DFT results

HSE06 run on ordered YBr0.5Cl2.5 (Pm, monoclinic) finished: calculated electronic band gap = 5.0 eV
r²SCAN+rVV10 run on Al(OH)2Br·2H2O (C2/c) finished: calculated electronic band gap = 5.4 eV
r2SCAN run on OsCeSi (P4/nmm, tetragonal) finished: calculated electronic band gap = 0.0 eV
r²SCAN+rVV10 run on YTeCl (Pmmn) finished: calculated electronic band gap = 1.5 eV
GW (G0W0 from r²SCAN) run on AuNa5As2 (R-3m, rhombohedral), start: r²SCAN finished: calculated electronic band gap = 1.4 eV
r²SCAN+rVV10 run on Pd2SeS4 (Cmcm, orthorhombic) finished: calculated electronic band gap = 0.0 eV
HSE06 run on Sc3Cs5Sb2Te10 (C2/m, monoclinic) finished: calculated electronic band gap = 1.7 eV
r2SCAN run on AlHgCu2S4 (I-42m, tetragonal) finished: calculated electronic band gap = 0.0 eV
r²SCANh run on Al2InP3 (P3m1, trigonal) finished: calculated electronic band gap = 2.1 eV
HSE06 run on AlHTe (I-4) finished: calculated electronic band gap = 3.6 eV
PBE0 run on MgN2O6 (Pa-3, cubic) finished: calculated electronic band gap = 6.8 eV
r2SCAN run on half-Heusler FeTiSb finished: calculated electronic band gap = 0.0 eV
PBE run on CaNiSi2O6 (C2/c) finished: calculated electronic band gap = 1.8 eV
r2SCAN run on AlUSi (P-6m2, hexagonal) finished: calculated electronic band gap = 0.0 eV
HSE06 run on KOsP2O8 (C2/m, monoclinic) finished: calculated electronic band gap = 2.4 eV
r²SCAN0 run on BaCsCl3 (I4/mcm, tetragonal) finished: calculated electronic band gap = 7.3 eV
r2SCAN run on Sn2FeMnCa2 (P4/nmm, tetragonal) finished: calculated electronic band gap = 0.0 eV
HSE06 run on Li6BeO4 (P42/nmc) finished: calculated electronic band gap = 7.2 eV
r²SCAN+rVV10 run on NbAg2KS4 (Pma2, orthorhombic) finished: calculated electronic band gap = 1.7 eV
HSE06 run on ScZr4Cl5 (P-1) finished: calculated electronic band gap = 0.0 eV
r2SCAN run on Ca9Ag5Si4 (P4/mmm) finished: calculated electronic band gap = 0.0 eV
PBE run on MnCa2O3Br (Cmcm, orthorhombic) finished: calculated electronic band gap = 1.9 eV
HSE06 run on CoLi4O4 (Cmcm, orthorhombic) finished: calculated electronic band gap = 3.2 eV
DD-r²SCANH with spin-orbit coupling run on YOI (P4/nmm, tetragonal) finished: calculated electronic band gap = 4.9 eV